First-principles data

Nb4SSe7 [P3m1]
functional: LDA
remark: doubtful
mean density of states in a window of roughly ±0.4 eV centred on EF: 0.696 states/eV per atom

Sn2ZnSe3 [P-3m1]
functional: PBE
lowest zone-center optical phonon frequency (negative if imaginary): -129.2 cm-1

ScInSb2Se6, sheet
functional: PBE
theoretical direct gap Eg,dir: 1.125 eV

YScGa4Al2N8 [I-4m2]
functional: PET-OMAD-S (machine-learned potential)
modulus of rigidity (Hill average): 60.73 GPa
aggregate Young's modulus Y (VRH): 162.2 GPa
c11: 254.0 GPa
c12: 104.8 GPa
c13: 135.4 GPa
c33: 215.9 GPa

ScYN2 [P4/mmm]
functional: PBE
remark: without LO-TO splitting
highest optical phonon frequency at Γ: 512 cm-1

Hf2NbVN4 [C2/m], +1.6% uniaxial strain along [010], other dimensions held
functional: PBEsol
mean density of states in a window of roughly ±0.2 eV centred on EF: 0.403 states/eV per atom
degree of spin polarisation around EF: -1.53 %
maximum site-projected spin moment: 0.547 μB
ΔE vs. the undeformed cell: 3.935 meV atom⁻¹
applied uniaxial stress (σ > 0 for tension): 7.389 GPa

Mg2TiGeO6 [R3], (0001)-plane biaxial strain: +0.5%
functional: MACE-MPA-0 (machine-learned potential)
ΔE vs. the undeformed cell: 0.630 meV atom⁻¹
direction-averaged in-plane stress σip (positive for tension): 1.947 GPa

In4Se3S [P3m1]
functional: r²SCAN+D3(BJ)
atomic volume: 28.5 Å³ per atom